Calculated properties

[RPBE on r2SCAN geometries] RhSi in Pnma, Co on Si's site (remark: not checked against measurements): solution energy of Co relative to bulk Co and bulk Si = 2.79 eV